First-principles data

ZnIBr (space group I2_12_12_1) by r2SCAN+rVV10 -> net magnetic moment 0.00 μB/atom